rev-vdW-DF2 run on Ni(dmap)2 adsorbed on Al/Ni-terminated NiAl(110) precovered with 1.8 CH3CH(CH2)CH3 per nm², 1.64 nm² cell, dmap: 1-dimethylamino-2-propoxide finished: closest O(ads)–Al(surf) contact = 1.84 Å, internal C-C bond length of the adsorbate = 1.52 Å, d_max(Ni-O) within the adsorbate = 2.05 Å, intramolecular C–O bond length of the adsorbed species = 1.43 Å, d_max(Ni-N) within the adsorbate = 2.23 Å, d_max(C-N) within the adsorbate = 1.49 Å
rev-vdW-DF2 run on atomic O adsorbed on Al/Cu-terminated θ-CuAl2(101) finished: closest O(ads)–Al(surf) contact = 1.80 Å